Q: What does DFT (LDA) give for Zr2ScFe3Pt6 in C2/m, monoclinic (remark: doubtful: it includes the strain energy of another functional's geometry)?
A: The energy of mixing from ScFePt2 and ZrFePt2 in the P4/mmm structure is -5.813 meV/atom.